Computed values

MgZrIrIn (#216) (under biaxial strain of +3% in the (001) plane) was studied in r2SCAN meta-GGA, where its strain-induced change in total energy equals 11.84 meV atom⁻¹ and its average in-plane stress (tensile positive) equals 3.657 GPa.